First-principles data

| formula | space group | case | theory | remark | substitution energy [eV] |
|---|---|---|---|---|---|
| rhombohedral CaSnO3 (calcium tin oxide) | R-3 | yttrium on the calcium site (YCa), sublattice concentration 1/8 | HSE06 | doubtful: it includes the strain energy of another functional's geometry | 0.3 |
| trigonal NbS (niobium monosulfide) | P-3m1 | silver on the niobium site (AgNb), sublattice concentration 1/18 | r2SCAN+SOC | doubtful: it includes the strain energy of another functional's geometry | 1.6 |